According to r2SCAN+rVV10, Mg substituting for In (site 2 of 3) in In3Al2As5 (space group R3m) (1 in 12) (remark: doubtful: it includes the strain energy of another functional's geometry) has a substitution energy E_sub of 0.02 eV.
At the LDA (VWN) level, a sheet of CdI2-type MgI2 (space group P-3m1, No. 164) (1 ML) shows a computed lowest direct band-gap energy E_dir of 3.890 eV.
At the r2SCAN level, neutral antisite Sn on the Nb sublattice in A15 Nb3Sn (cell size N_atoms = 32) (remark: doubtful: the average over energy may be far from the value at the Fermi level itself, and can even change the other way) shows an electronic density of states near the Fermi level (within about 0.4 eV) of 0.777 states/eV per atom.
At the MACE-MPA-0 (machine-learned potential) level, AlGa3As4 (space group Cm) shows a heat of formation of -0.39 eV per atom.
According to PBE, a (0001) film of Ag (t ≈ 7 Å, outermost Ag atoms replaced with In) (remark: doubtful) has an electronic density of states near the Fermi level (within about 0.2 eV) of 0.313 states/eV per atom.
At the PBE level, Re substituting for W in C15 HfW2 (space group Fd-3m) (1 in 16) shows an electronic density of states near the Fermi level (within about 0.4 eV) of 0.442 states/eV per atom.
At the LDA level, the (0001) facet of hcp Cs (13.2 Å thick film) shows an electronic density of states near the Fermi level (within about 0.2 eV) of 1.058 states/eV per atom.
According to PBEsol, a neutral Al monovacancy in wurtzite AlN (space group P63mc, No. 186) (biaxial ε∥ = +1% on (0001), 36 atoms/cell) has an average nearest-neighbor outward relaxation at the defect site of 0.201 angstrom and a maximum change in position of a host atom of 0.206 angstrom.
According to SCAN, a neutral Ag monovacancy (site 1 of 2) in Ag2ReTcO8 (space group I-4, No. 82) (24-atom supercell, elemental reference states) (remark: doubtful: it includes the strain energy of another functional's geometry) has a defect formation enthalpy ΔHf of 1.79 eV.
According to MACE-MPA-0 (machine-learned potential), MoIr (space group P-6m2, No. 187) has a heat of formation of -0.20 eV per atom.
According to r2SCAN+D3(BJ), a sheet of WMoS2Se2 (space group Pm, No. 6) (N = 2 layers) has a mean nearest-neighbor separation of 2.441 angstrom, a distance between the outermost atomic planes of 9.799 angstrom and an average layer spacing d_avg of 6.408 angstrom.
At the PBEsol level, ordered Sn0.5Si0.5O2 (space group P2, No. 3) shows a computed largest Eg near the Fermi energy of 2.202 eV and a computed HOMO-LUMO energy gap ΔEHL of 2.202 eV.